First-principles data

r²SCAN gives an O atom (bonded to 1 In, 1 Ga and 1 Zn; 3.16 Å from the defect) at an O vacancy holding one H (charge -1; as H on metal; the missing O was bonded to 2 In and 1 Zn; nearest metals In at 2.1 Å, In at 2.1 Å, Zn at 2.2 Å, Zn at 2.7 Å and Zn at 3.6 Å) in underdense amorphous InGaZnO4 of density 4.75 g/cm³ (remark: such values missed their lab check; a learned potential made the glass; metals trap two of the electrons, and in HSE06 such forms are almost never as stable as charge +1) an electric quadrupole coupling constant C_Q of the O-17 nucleus of 5.32 MHz and an EFG asymmetry parameter η of 0.38.